Computed values

According to GGA-PBEsol, Sc₆RuTe₂ (No. 189) (uniaxial [11̄00] strain of -1.5%) has an energy relative to the unstrained structure of 0.985 meV atom⁻¹ and a uniaxial tensile stress (negative in compression) of -0.948 GPa. According to SevenNet-0 (machine-learned potential), monoclinic Cu₂GeS₃ (-3% (100) biaxial strain, out-of-plane dimension fixed) has an energy relative to the unstrained structure of 18.38 meV atom⁻¹ and a ⟨σ∥⟩ (tension positive) of -5.524 GPa. At the r²SCAN level, CrCo7 (P4/mmm) (-3% biaxial strain in the (001) plane) (remark: doubtful) shows an energy relative to the unstrained structure of 14.38 meV atom⁻¹ and a ⟨σ∥⟩ (tension positive) of -7.739 GPa. At the r²SCAN level, Sr₃Mg₂Ag₂Bi₄ (No. 164) ((0001) in-plane biaxial strain of -2.4%) shows an energy relative to the unstrained structure of 13.35 meV atom⁻¹ and a ⟨σ∥⟩ (tension positive) of -2.943 GPa.